Calculations on a surface Zn atom (bonded to 4 O; 2.5 Å below the adsorbate-free surface's top heavy atom) beside intact adsorbed InCl3 on OH-terminated amorphous InGaZnO4 (6.9 OH nm⁻²) (coverage 0.86 × 10¹⁴ cm⁻²) with r2SCAN on r2SCAN+rVV10 geometries (remark: one small patch, and a learned potential made the glass; the surface is metastable, as it has a lower form; partly dissociated, with a bond stretched by over 18%; a bond of the surface opens) yield a ground-state Bader charge of Zn of 1.31 e and a Bader charge of Zn with the core hole (hole charge included) of 1.90 e.
With r2SCAN+rVV10, we obtain for the reaction WF6 → WF5* + F* at a full inhibitor layer of (dimethylamino)trimethylsilane (bound by SiMe3(NMe2) + H* → SiC3H9* + C2H7N; 2.8 per nm²), less one molecule per cell, on amorphous SiO2 surface with an OH density of 4.1 nm⁻² (lateral cell area: 1.45 nm²) (remark: an unconfirmed saddle; one patch of a glass that a learned potential made; the slab has a lower form) a partial charge of the reacting Si atom at the transition state from Bader analysis of 3.36 e, a partial charge of the reacting O atom at the transition state from Bader analysis of -1.40 e, a partial charge of the reacting W atom at the transition state from Bader analysis of 3.43 e and a partial charge of the reacting F atom at the transition state from Bader analysis of -0.83 e.